Simulation summary

Compound; Symmetry; Case; Functional; ⁶⁹Ga quadrupolar coupling constant C_Q [MHz]; η_EFG; Spin-up minus spin-down electron count in the atom's Voronoi cell [electrons]; Atomic s spin population ρ_s (PAW sphere) [electrons]; Local p-channel spin population (PAW-sphere projection) [electrons]; Integrated d spin density inside the atomic PAW sphere [electrons]
wurtzite GaN; P63mc; vacancy of Ga next to a vacancy of N, charge +1, spin 1/2, about C1 symmetry, nucleus: Ga with 4 N at 1.93 to 1.95 Å, 1.93 Å from the atom with the most spin; HSE; 8.18; 0.24; -0.001; -0.006; -0.010; 0.011